First-principles data

We ran transition-state theory on HSE06-D3(BJ)//r2SCAN+rVV10 on the reaction N-H* + Mo(NtBu)2(NMe2)2 → N-Mo(NtBu)2(NMe2)* + HNMe2 (Mo(NtBu)2(NMe2)2 = bis(tert-butylimido)bis(dimethylamido)molybdenum) at a full inhibitor layer of acetic acid (bound by AcOH + NH2* → C2H3O2* + NH3; 4.3 per nm²) on non-crystalline Si3N4 with 4.3 surface NH2 and 4.3 surface NH per square nanometer (1.16 nm² cell, gas at 10 Pa) (remark: not checked against measurements; an unconfirmed saddle; crowded by its periodic images; its edge-sharing tetrahedra may be unusually reactive; one patch of a glass that a learned potential made; the slab has a lower form; with estimated vibrations) and found that its Arrhenius activation energy referenced to the adsorbed state at 250 °C is 2.34 eV and its log10 of the first-order rate constant for reaction of the adsorbed species, in s⁻¹, at 250 °C is -11.9.
We ran transition-state theory on HSE06-D3(BJ)//r2SCAN+rVV10 on the reaction O-H* + Ti(NMe2)4 → O-Ti(NMe2)3* + HNMe2 (Ti(NMe2)4 = tetrakis(dimethylamido)titanium) at a full inhibitor layer of bis(dimethylamino)dimethylsilane (bound by SiMe2(NMe2)2 + H* → SiC4H12N* + C2H7N; 2.1 per nm²) on amorphous SiO2 film surface with an areal OH density of 4.1/nm² (1.45 nm² cell, gas at 10 Pa) (remark: not checked against measurements; an unconfirmed saddle; one patch of a glass that a learned potential made; the slab has a lower form; with estimated vibrations) and found that its Arrhenius activation energy referenced to the adsorbed state at 250 °C is 0.69 eV, its log10 of the first-order rate constant for reaction of the adsorbed species, in s⁻¹, at 250 °C is 4.6, its log10 of the rate constant of the reverse reaction in s⁻¹ at 250 °C is 11.1 and its log10 of the reactive sticking coefficient at 250 °C is -7.9.
We ran transition-state theory on optB88-vdW//r2SCAN+rVV10 on the reaction C6H6N* + H2O → aniline + OH* at a full inhibitor layer of aniline (bound by aniline → C6H6N* + ½ H2; 2.0 per nm²) on bare (110) face of tungsten (1.48 nm² cell, gas at 10 Pa) (remark: r2SCAN+rVV10 missed its lab check on layers' densities and losses; a higher saddle may lie on the way; includes a rearrangement of the surface; the saddle covers only part of the step; the top comes before the co-reactant splits) and found that its Arrhenius activation energy referenced to the adsorbed state at 250 °C is 0.63 eV and its log10 of the first-order rate constant for reaction of the adsorbed species, in s⁻¹, at 250 °C is 9.4.